DFT results

ZnCd₃TeSSe₂ (Cm, no. 8) by MACE-MPA-0+D3(BJ) (machine-learned potential) -> volume 27.7 Å³ per atom
TaNO (C2/m), (100) surface, 12.4 Å film by HSE06@PBE -> E_vac − E_CBM 4.04 eV
VFe₂Co intermetallic (P4/mmm, no. 123), (110) facet, thickness t = 8.1 Å by r²SCAN (remark: doubtful: it includes the strain energy of another functional's geometry) -> γ_surf 2.46 J m⁻²
Li₈SbAsV₂O₁₂ (C2, no. 5) by PET-OMat-S (machine-learned potential) (remark: not the ground state) -> Voigt–Reuss–Hill shear modulus 48.66 GPa, Young's modulus (Voigt–Reuss–Hill average) 124.5 GPa, highest zone-center phonon frequency of the computed cell 636.7 cm^-1, alloy formation enthalpy from the C2 parent compounds Li₄SbVO₆ and Li₄AsVO₆ -0.344 meV atom⁻¹, Poisson's ratio ν_H in the Hill approximation 0.279, aggregate compressional wave velocity V_P 6.279 km/s
PbZrO₃ (lead zirconium oxide) (P4mm, no. 99) by PBE -> highest zone-center phonon frequency of the computed cell 774.3 cm^-1
rhombohedral B₄C, neutral B monovacancy (V_B) (next to 6 B), supercell size: 60 atoms by PBEsol (remark: doubtful: the moment doesn't fit the electron count, so bands are partly filled on this k-mesh) -> computed largest eigenvalue gap in the neighborhood of the Fermi level 0.254 eV, computed occupied-unoccupied gap 0.000 eV [measured: undoped B4C (rhombohedral, R-3m): band gap 2.1 eV (298 K, listed as direct)]
(11-20) Ba₂PCl surface (R-3m, no. 166), thickness t = 9.2 Å by r²SCAN -> avg. NN distance r_NN 3.075 Å, distance between the top and bottom atomic planes of the slab 6.742 Å, separation of the closest pair of atoms 3.044 Å
Rb2Zr3OF12 (R-3m), neutral Rb interstitial, 36-atom cell by PBEsol -> max. displacement of host atoms 0.804 Å
In3Sb2As (Cmc21) by MACE-MPA-0 (machine-learned potential) -> alloy formation enthalpy from the P63mc parent compounds InSb and InAs 8.305 meV atom⁻¹
orthorhombic CrI₂, freestanding sheet, 4 layers thick by PBE+D3(BJ) -> avg. NN distance r_NN 2.743 Å, thickness d from the bottommost to the topmost atom 23.08 Å, average layer spacing d_avg 6.596 Å
TiZrGe₂O₈ (Immm, no. 71) by HSE06+D3(BJ) -> computed energy band gap 3.11 eV
InGaS₃ (indium gallium sulfide) (Cm, no. 8), (010) facet, thickness t = 5.7 Å by PET-OMAD-S (machine-learned potential) -> γ_surf 0.25 J m⁻²